DFT results

[PBEsol ΔSCF on r2SCAN geometries] TiN(001)/a-Al2O3/TiN(001) stack with 5.2 extra O atoms per nm², Al atom (bonded to 4 O at 1.76 to 1.87 Å; bonded to the added O; 3.2 Å into the amorphous Al2O3 from the electrode's outer plane) at interstitial O (2.1 Å into the amorphous Al2O3 from the electrode's outer plane) in a stack (remark: atoms' shifts narrowly missed their lab check; one small model of the interface; the stack has a lower, rebuilt form; includes a wider rearrangement of the stack; atoms move off their sites; the oxide's binding energies are probably too high): BE(Al 2p) from the Fermi level after calibration against a single measured line = 74.61 eV